| Formula | Space group | Functional | Cell volume per atom [Å³ per atom] |
|---|---|---|---|
| SnGe2 | P-3m1 | HSE12 | 26.6 |